thermal ALD of Ru on Ru(0001) from Ru(dmbd)(CO)3, then N2O, doses: 10 Pa for 2 s then 100 Pa for 10 s, with 5 s purges, dmbd: 2,3-dimethylbutadiene
functional: a mean-field microkinetic model on optB88-vdW//rev-vdW-DF2 (worse than guessing on published processes)
remark: this model missed its lab check; the model has no sink for the precursor's carbon, so any that stays limits growth; no growth of Ru, with solid C favoured; that may be false, as this functional puts deposition too far uphill
net Ru gain per ALD cycle at a substrate temperature of 100 °C: 0.00 atoms/nm²
net Ru gain per ALD cycle at a substrate temperature of 200 °C: 0.00 atoms/nm²